Computed values

r2SCAN run on LiBa5Nb4O15 in R-3m, Ta(Nb) (3-fold site), 1 in 4 (remark: doubtful) finished: energy of substitution = -0.59 eV
HSE06 run on Sr2CaWN4 in Pmn21, Nb(W), 1 in 4 finished: energy of substitution = 1.09 eV
r2SCAN+rVV10 run on zinc tin antimonide (ZnSnSb2) in I-42d, Mg(Zn), 1 in 10 (remark: doubtful: it includes the strain energy of another functional's geometry) finished: energy of substitution = -0.35 eV
r2SCAN+rVV10 run on Ra2ScCuO4 in P4/mmm, Ti substituting for Sc, 1 in 4 finished: energy of substitution = 1.81 eV
OFR2 run on Hf2NbSb in P4/mmm, Ta(Nb), 1 in 8 finished: energy of substitution = 0.21 eV
PBEsol run on pentatungsten trisilicide (W5Si3) in C2/c, In(W) (6-fold site), 1 in 20 finished: energy of substitution = 3.02 eV
r2SCAN+rVV10 run on Mg2Fe3P in R-3m, Zn substituting for Fe, 1 in 12 (remark: not the ground state) finished: energy of substitution = -0.12 eV
LDA run on Ga2PSb in I-42d, Ge(P), 1 in 10 (remark: doubtful: it includes the strain energy of another functional's geometry) finished: energy of substitution = 1.14 eV
mBEEF run on Au4AgCu2Sn5 in P3m1, Pt(Au) (site 2 of 4), 1 in 12 (remark: doubtful: it includes the strain energy of another functional's geometry) finished: energy of substitution = -0.78 eV
r2SCAN run on YZn6Ga2 in P4/mmm, La(Y), 1 in 4 (remark: doubtful) finished: energy of substitution = -0.27 eV
WC run on PZT 50/50 (Pb2ZrTiO6) in R3m, In(Pb) (site 2 of 2), 1 in 8 (remark: doubtful: it includes the strain energy of another functional's geometry) finished: energy of substitution = 1.27 eV
OFR2 run on NiSi2 in Fm-3m, Ir substituting for Si, 1 in 16 finished: energy of substitution = 0.19 eV
PBEsol run on CuGePSe in R3m, As(Se), 1 in 13 finished: energy of substitution = 0.88 eV
r2SCAN+SOC run on YZnIn6 in P4/mmm, Pb(In) (site 1 of 2), 1 in 24 (remark: doubtful: it includes the strain energy of another functional's geometry) finished: energy of substitution = 0.15 eV
SCAN+rVV10 run on MoSi2-type Cr2Al, Ta(Cr), 1 in 18 (remark: doubtful: it includes the strain energy of another functional's geometry) finished: energy of substitution = 0.57 eV
MACE-MPA-0 (machine-learned potential) run on Mn2Fe2PtNi11 in P2/m, Ru(Fe), 1 in 4 finished: energy of substitution = 1.07 eV
BEEF-vdW run on Sn5S8Se2 in P-3m1, Br substituting for S (site 3 of 4), 1 in 24 (remark: doubtful: it includes the strain energy of another functional's geometry) finished: energy of substitution = -0.03 eV
r2SCAN+rVV10 run on Sb2Se2Te in R3m, Pb(Sb) (next to 6 Se), 1 in 14 finished: energy of substitution = -0.47 eV
PBEsol run on Ta6W5Al in C2/m, Cr(W) (site 3 of 3), 1 in 10 finished: energy of substitution = 0.37 eV
PBEsol run on BaCo2Si2 in I4/mmm, Ni(Si), 1 in 10 (remark: doubtful: this method may have relaxed the cell to another structure than the given one) finished: energy of substitution = 2.70 eV
PBEsol run on Cu2SnTe3 in Cm, Mg(Cu), 1 in 10 finished: energy of substitution = -0.88 eV
rMS-RPBEl run on Pt2In3 in P-3m1, Y(In) (11-fold site), 1 in 18 (remark: doubtful) finished: energy of substitution = -1.40 eV
PBEsol run on Ti2WAl in P4/mmm, Ni(Al), 1 in 8 finished: energy of substitution = 0.78 eV
PBEsol run on zinc sulphide (ZnS) in P3m1, Se(Zn) (site 1 of 8), 1 in 24 finished: energy of substitution = 3.52 eV